Computed values

Task: estimate the DFT (r2SCAN) result for S on Si's site next to interstitial O in diamond cubic Si (Fd-3m) (charge 0, Cs symmetry, atom: the defect's O, with 2 Si as neighbours).
Answer: single-atom (Einstein) wavenumber (stiffest axis, with all other atoms held) 829 cm-1, single-atom (Einstein) wavenumber (middle axis, with all other atoms held) 300 cm-1 and single-atom (Einstein) wavenumber (softest axis, with all other atoms held) 184 cm-1

Task: estimate the DFT (r2SCAN) result for O on C's site next to interstitial O in 4H-SiC (P63mc) (4H polytype, charge 0, C1 but nearly Cs symmetry, atom: one of the defect's two O, with 2 Si as neighbours).
Answer: single-atom (Einstein) wavenumber (stiffest axis, with all other atoms held) 998 cm-1, single-atom (Einstein) wavenumber (middle axis, with all other atoms held) 536 cm-1 and single-atom (Einstein) wavenumber (softest axis, with all other atoms held) 316 cm-1

Task: estimate the DFT (r2SCAN) result for the complex formed by the Li interstitial and a substitutional C impurity at the Si site in alpha-quartz SiO₂ (charge 0, C1 symmetry, atom: the defect's C, with 3 O as neighbours).
Answer: single-atom (Einstein) wavenumber (stiffest axis, with all other atoms held) 1070 cm-1, single-atom (Einstein) wavenumber (middle axis, with all other atoms held) 930 cm-1 and single-atom (Einstein) wavenumber (softest axis, with all other atoms held) 708 cm-1

Q: What does DFT (r2SCAN) give for the complex formed by the H interstitial and a substitutional P impurity at the Si site in β-Si₃N₄ (P6₃/m, no. 176) (charge -2, C1 symmetry, atom: the defect's H, with 1 N as neighbours)?
A: The single-atom (Einstein) wavenumber (stiffest axis, with all other atoms held) is 3216 cm-1, the single-atom (Einstein) wavenumber (middle axis, with all other atoms held) is 1124 cm-1 and the single-atom (Einstein) wavenumber (softest axis, with all other atoms held) is 656 cm-1.